{"compound": "Sc-substituted wurtzite AlN (25% cation-site substitution)", "system": "(0001) film at +2% biaxial strain, one quasi-random Al36Sc12N48 cell, single domain", "method": "r2SCAN+rVV10", "remark": "not checked against measurements", "effective d33 of a film clamped by its substrate, along the film normal [pm/V]": 14.42}
{"compound": "polar orthorhombic (Pca21) HfO2 with Al on 12.5% of the cation sites, Ge on 6.25% of the cation sites and compensating vacancies on 3.12% of the O sites", "system": "stress-free, one quasi-random Hf26Al4Ge2O62 cell, single domain, axis 1 the long one and 3 along the polarization as counted from fluorite", "method": "r2SCAN+rVV10", "remark": "not checked against measurements; the polar phase is strongly distorted", "effective d33,f of a film clamped by its substrate, along c [pm/V]": -6.42}
{"compound": "wurtzite AlN with Sc on 41.7% of the cation sites", "system": "(0001) film at +3% biaxial strain, one quasi-random Al28Sc20N48 cell, single domain", "method": "r2SCAN+rVV10", "remark": "not checked against measurements; functionals disagree widely", "effective d33 of a film clamped by its substrate, along the film normal [pm/V]": 42.07}
{"compound": "cation-deficient wurtzite AlN with 2.08% of cation sites vacant to compensate O on 6.25% of anion sites", "system": "(0001) film at -2% biaxial strain, Al47N45O3 cell, single domain", "method": "r2SCAN+rVV10", "remark": "this method missed its lab check", "effective d33 of a film clamped by its substrate, along the film normal [pm/V]": 2.70}
{"compound": "vacancy-compensated La-doped Pca2₁ Hf0.5Zr0.5O2, La on 6.25% of cation sites and vacancies on 1.56% of O sites", "system": "(111) film at +3% biaxial strain, one quasi-random Hf15Zr15La2O63 cell, single domain, axis 1 the long one and 3 along the polarization as counted from fluorite", "method": "DFT-r2SCAN", "remark": "not checked against measurements; the polar phase is strongly distorted", "effective d33 of a film clamped by its substrate, along the film normal [pm/V]": 2.00}
{"compound": "polar orthorhombic ZrO2 (space group 29) with a cation-site Ce fraction of 6.25%", "system": "(001) film at +1% biaxial strain, one quasi-random Zr30Ce2O64 cell, single domain, axis 1 the long one and 3 along the polarization as counted from fluorite", "method": "DFT-r2SCAN", "remark": "not checked against measurements", "effective d33 of a film clamped by its substrate, along the film normal [pm/V]": -5.34}